With r2SCAN, we obtain for paracelsian (BaAl₂Si₂O₈) a rms displacement along one axis at 298 K (Ba) of 0.093 Å, a rms displacement along one axis at 298 K (Al) of 0.075 Å, a rms displacement along one axis at 298 K (Si) of 0.073 Å and a rms displacement along one axis at 298 K (O) of 0.098 Å. Calculations on ScGa₂AlO₆ (C2/c) with r2SCAN yield a rms displacement along one axis at 298 K (Sc) of 0.067 Å, a rms displacement along one axis at 298 K (Ga) of 0.063 Å, a rms displacement along one axis at 298 K (Al) of 0.064 Å and a rms displacement along one axis at 298 K (O) of 0.071 Å. Calculations on Na₃WO₄F (Pnma) with r2SCAN yield a rms displacement along one axis at 298 K (Na) of 0.125 Å, a rms displacement along one axis at 298 K (W) of 0.097 Å, a rms displacement along one axis at 298 K (O) of 0.147 Å and a rms displacement along one axis at 298 K (F) of 0.116 Å. With r2SCAN+rVV10, we obtain for BiAlBr6 (P-1) a rms displacement along one axis at 298 K (Bi) of 0.154 Å, a rms displacement along one axis at 298 K (Al) of 0.154 Å and a rms displacement along one axis at 298 K (Br) of 0.179 Å. Calculations on Sr₂LaPtO₆ (P2₁/c) with r2SCAN yield a rms displacement along one axis at 298 K (Sr) of 0.098 Å, a rms displacement along one axis at 298 K (La) of 0.076 Å, a rms displacement along one axis at 298 K (Pt) of 0.059 Å and a rms displacement along one axis at 298 K (O) of 0.102 Å. With r2SCAN, we obtain for MgPd₂PtO₆ (Cmmm) a rms displacement along one axis at 298 K (Mg) of 0.094 Å, a rms displacement along one axis at 298 K (Pd) of 0.053 Å, a rms displacement along one axis at 298 K (Pt) of 0.054 Å and a rms displacement along one axis at 298 K (O) of 0.069 Å. Calculations on ferroelectric orthorhombic ZrO₂ with r2SCAN yield a rms displacement along one axis at 298 K (Zr) of 0.055 Å and a rms displacement along one axis at 298 K (O) of 0.071 Å. With r2SCAN+U, we obtain for BaFe(SO4)2 (P-1) a rms displacement along one axis at 298 K (Ba) of 0.100 Å, a rms displacement along one axis at 298 K (Fe) of 0.092 Å, a rms displacement along one axis at 298 K (S) of 0.088 Å and a rms displacement along one axis at 298 K (O) of 0.118 Å. Calculations on Zn₄P₆N₁₂Se (I4̄3m) with r2SCAN yield a rms displacement along one axis at 298 K (Zn) of 0.074 Å, a rms displacement along one axis at 298 K (P) of 0.053 Å, a rms displacement along one axis at 298 K (N) of 0.066 Å and a rms displacement along one axis at 298 K (Se) of 0.075 Å. Calculations on SrMgGe (P4/nmm) with r2SCAN yield a rms displacement along one axis at 298 K (Sr) of 0.105 Å, a rms displacement along one axis at 298 K (Mg) of 0.099 Å and a rms displacement along one axis at 298 K (Ge) of 0.093 Å. Calculations on Ba₂ZnTeO₆ (Fm3̄m) with r2SCAN yield a rms displacement along one axis at 298 K (Ba) of 0.074 Å, a rms displacement along one axis at 298 K (Zn) of 0.083 Å, a rms displacement along one axis at 298 K (Te) of 0.055 Å and a rms displacement along one axis at 298 K (O) of 0.087 Å. Calculations on Bi(BF₄)₃ (P6₃/m) with r2SCAN yield a rms displacement along one axis at 298 K (Bi) of 0.108 Å, a rms displacement along one axis at 298 K (B) of 0.116 Å and a rms displacement along one axis at 298 K (F) of 0.164 Å. With r2SCAN+rVV10, we obtain for PrIn₂Cl₅ (Pnma) a rms displacement along one axis at 298 K (Pr) of 0.122 Å, a rms displacement along one axis at 298 K (In) of 0.194 Å and a rms displacement along one axis at 298 K (Cl) of 0.154 Å. Calculations on Li₃NbO₄ (Pmn2₁) with r2SCAN yield a rms displacement along one axis at 298 K (Li) of 0.111 Å, a rms displacement along one axis at 298 K (Nb) of 0.081 Å and a rms displacement along one axis at 298 K (O) of 0.095 Å. Calculations on ScRhSi₂ (Pnma) with r2SCAN yield a rms displacement along one axis at 298 K (Sc) of 0.070 Å, a rms displacement along one axis at 298 K (Rh) of 0.060 Å and a rms displacement along one axis at 298 K (Si) of 0.069 Å. With r2SCAN+rVV10, we obtain for KCuTe (P63/mmc) a rms displacement along one axis at 298 K (K) of 0.136 Å, a rms displacement along one axis at 298 K (Cu) of 0.121 Å and a rms displacement along one axis at 298 K (Te) of 0.110 Å.